DFT results

compound; symmetry; case; theory; remark; binding energy E_b between the vacancy and the O interstitial (zero-point vibrations omitted, positive if binding is favourable) [eV]; O–vacancy binding energy (relative to interstitial O, positive for attraction, with r2SCAN ZPE correction) [eV]
PtAl2; Fm-3m; O trapped at a vacancy of Pt, O next to 3 Al; PBEsol on rescaled r2SCAN geometries; "not checked against measurements; a lower, broken-up form of the interstitial isn't counted"; 2.28; 2.29